Calculated properties

| Compound | Symmetry | System | Functional | Remark | Result |
|---|---|---|---|---|---|
| monoclinic BaMgB₂O₅ | P2₁/c | - | r²SCAN | - | heat capacity per unit mass at constant volume and 298 K 0.542 J/g·K |
| galena (lead(II) sulfide) | Fm-3m | p-type transport | r²SCAN with spin–orbit coupling | The undoped crystal's own electrons and holes change the coefficient by 10 μV/K or more up to 10¹⁸ per cm³ at 300 K, up to 10¹⁹ at 600 K and up to 10¹⁹ at 900 K, and the second set's often at heavier doping and lower temperature too. Those values hang on the gap, and on giving electrons and holes the same relaxation time. r2SCAN usually makes a gap too narrow. HSE06 gives these bands a gap of 0.29 eV | absolute Seebeck coefficient S(T = 600 K) at doping level N = 1e+18 cm⁻³ 58 uV/K; absolute Seebeck coefficient S(T = 600 K) at doping level N = 1e+19 cm⁻³ 201 uV/K; absolute Seebeck coefficient S(T = 600 K) at doping level N = 1e+20 cm⁻³ 114 uV/K |